Compound & Symmetry & Case & Functional & Remark & Result \\
\hline
Cd4 S1 Se4 Zn1 & R3m & neutral S interstitial, 30-atom cell, from the pure elements & MS-B86bl & doubtful: it includes the strain energy of another functional's geometry & ΔEf 1.74 eV \\
(101) B2 Ta3 surface & P4/mbm & 5.8 Å film & HSE12s & - & theoretical band gap Eg 0.00 eV \\
O4 Sb1 Sc1 & P21/c & - & HSE06 & - & length of lattice vector a 5.695 angstrom; cell parameter along the b axis 4.726 angstrom; c-axis length 5.644 angstrom \\
(100) Ge3 Y1 surface & Cmcm & 10.0 Å film & r2SCAN & - & mean density of states in a window of roughly ±0.2 eV centred on EF 0.587 states/eV per atom \\
Cl2 Ti1 & C2/m & - & HSE06+D3 & - & theoretical Eg^dir 0.950 eV \\
Al1 Fe1 O6 Sr2 & P4/mmm & Ge substituting for Al, 1 in 4 & r2SCAN & - & length of lattice vector a 3.799 angstrom; c-axis length 7.596 angstrom; ⟨d⟩ from the doped site to its 6 NNs 1.900 angstrom; ΔV/V (per-atom volumes) 0.050 % \\
NiAgCu2 & R-3m & (11-20) surface, 3.9 Å film & r2SCAN & - & work function Φ 4.37 eV \\
Cu4Ge2SeS5 & P1 & - & PBEsol & - & mixing energy relative to Cu2GeSe3 and Cu2GeS3 in the Cc structure 7.350 meV per atom \\